formula & space group & method & result \\
\hline
V12Ga3Sb & Pmmm & r2SCAN meta-GGA & Bader volume averaged over V sites 12.4 Å^3; Bader volume averaged over Ga sites 17.4 Å^3; Bader volume averaged over Sb sites 22.9 Å^3 \\
monoclinic Ag$_{7}$Te$_{3}$Se & Cm & r2SCAN+rVV10 & Bader volume averaged over Ag sites 20.8 Å^3; Bader volume averaged over Te sites 31.2 Å^3; Bader volume averaged over Se sites 25.4 Å^3 \\
orthorhombic barium tin antimonide (Ba$_{5}$Sn$_{2}$Sb$_{6}$) & Pbam & r2SCAN+rVV10 & Bader volume averaged over Ba sites 29.9 Å^3; Bader volume averaged over Sn sites 30.4 Å^3; Bader volume averaged over Sb sites 48.3 Å^3 \\
tetragonal LaScMgZn intermetallic & P4mm & r2SCAN meta-GGA & Bader volume averaged over La sites 28.6 Å^3; Bader volume averaged over Sc sites 15.5 Å^3; Bader volume averaged over Mg sites 24.6 Å^3; Bader volume averaged over Zn sites 30.1 Å^3 \\
RbSn & I41/acd & r2SCAN meta-GGA & Bader volume averaged over Rb sites 33.6 Å^3; Bader volume averaged over Sn sites 50.8 Å^3 \\
Sr2CaPt4Sn3 & P-4m2 & r2SCAN meta-GGA & Bader volume averaged over Sr sites 19.8 Å^3; Bader volume averaged over Ca sites 13.4 Å^3; Bader volume averaged over Pt sites 29.4 Å^3; Bader volume averaged over Sn sites 22.9 Å^3 \\
trigonal potassium thallium chromium oxide (KTlCr$_{2}$O$_{8}$) & P$\bar{3}$ & r2SCAN meta-GGA & Bader volume averaged over K sites 19.7 Å^3; Bader volume averaged over Tl sites 15.2 Å^3; Bader volume averaged over Cr sites 7.4 Å^3; Bader volume averaged over O sites 17.2 Å^3 \\
monoclinic francium lithium sulfide (FrLi$_{3}$S$_{2}$) & C2/m & r2SCAN meta-GGA & Bader volume averaged over Fr sites 42.4 Å^3; Bader volume averaged over Li sites 3.7 Å^3; Bader volume averaged over S sites 40.9 Å^3 \\